Computed values

formula, space group, functional, result
Ag4Au4Pd3, "Amm2, No. 38", r2SCAN meta-GGA, closest Au–Au contact distance 2.76 Å; nearest-neighbour bond length d(Ag–Au) 2.79 Å; closest Ag–Ag contact distance 2.81 Å; nearest-neighbour bond length d(Pd–Au) 2.81 Å
C4H18Cl4MnN8O4, "P2_1/c, No. 14", r²SCAN+rVV10, nearest-neighbour bond length d(O–H) 0.98 Å; nearest-neighbour bond length d(N–H) 1.01 Å; nearest-neighbour bond length d(C–O) 1.24 Å; nearest-neighbour bond length d(C–N) 1.32 Å; nearest-neighbour bond length d(H–Cl) 2.14 Å; nearest-neighbour bond length d(Mn–O) 2.18 Å
Al2CrFe5, "I4/mmm, No. 139", r2SCAN meta-GGA, nearest-neighbour bond length d(Cr–Fe) 2.53 Å; nearest-neighbour bond length d(Fe–Al) 2.53 Å; closest Fe–Fe contact distance 2.53 Å
BaPtPuS3, Cmcm, r2SCAN meta-GGA, nearest-neighbour bond length d(Pt–S) 2.42 Å; nearest-neighbour bond length d(Pu–S) 2.72 Å; nearest-neighbour bond length d(Ba–S) 3.12 Å
Au3CuZn4, "R-3m, No. 166", r2SCAN meta-GGA, nearest-neighbour bond length d(Au–Zn) 2.59 Å; nearest-neighbour bond length d(Cu–Zn) 2.65 Å
CsN2O6, "C2/c, No. 15", r2SCAN meta-GGA, nearest-neighbour bond length d(N–O) 1.24 Å; nearest-neighbour bond length d(Cs–O) 3.22 Å
K2TlLaCl6, P21/c, r²SCAN+rVV10, nearest-neighbour bond length d(La–Cl) 2.78 Å; nearest-neighbour bond length d(Tl–Cl) 3.09 Å; nearest-neighbour bond length d(K–Cl) 3.11 Å
AgLa2Pt4Si3, "P-4m2, No. 115", r2SCAN meta-GGA, nearest-neighbour bond length d(Pt–Si) 2.36 Å; nearest-neighbour bond length d(Pt–Ag) 2.62 Å; nearest-neighbour bond length d(La–Pt) 3.22 Å
CdO (cadmium(II) oxide), "Pm-3n, No. 223", r2SCAN meta-GGA, nearest-neighbour bond length d(Cd–O) 2.20 Å
Br5Na2Pt, "Cmcm, No. 63", r²SCAN+rVV10, nearest-neighbour bond length d(Pt–Br) 2.44 Å; nearest-neighbour bond length d(Na–Br) 2.82 Å
AmO12P4Rb2, "I-4, No. 82", r2SCAN meta-GGA, nearest-neighbour bond length d(P–O) 1.48 Å; nearest-neighbour bond length d(Am–O) 2.56 Å; nearest-neighbour bond length d(Rb–O) 2.88 Å
ZnNpF6, Fm-3m, r2SCAN meta-GGA, nearest-neighbour bond length d(Zn–F) 2.01 Å; nearest-neighbour bond length d(Np–F) 2.17 Å
Mn3S4Se2, "P3m1, No. 156", r²SCAN+rVV10, nearest-neighbour bond length d(Mn–S) 2.34 Å; nearest-neighbour bond length d(Mn–Se) 2.46 Å
LaGeSe3, P21/c, r²SCAN+rVV10, nearest-neighbour bond length d(Ge–Se) 2.33 Å; nearest-neighbour bond length d(La–Se) 3.04 Å
AgAs2Pd8, "Cm, No. 8", r2SCAN meta-GGA, nearest-neighbour bond length d(Pd–As) 2.46 Å; nearest-neighbour bond length d(Pd–Ag) 2.72 Å
Al2Cu5Pd, "Pbam, No. 55", r2SCAN meta-GGA, closest Cu–Cu contact distance 2.53 Å; nearest-neighbour bond length d(Cu–Al) 2.56 Å; nearest-neighbour bond length d(Pd–Al) 2.57 Å